First-principles data

## MoCl4(ads) → MoCl3(ads) + Cl(ads) on Mo(110) at a C2H5 precoverage of 3.6 nm⁻², 1.12 nm² surface supercell
harmonic transition-state theory on rev-vdW-DF2 results
remark: this method missed its lab check on clean surfaces' barriers; may be too fast, as any rise to the separated fragments isn't counted; further bonds break past the saddle
log10 of the reactive uptake coefficient at 300 °C, excluding site blocking by the layer: 0.0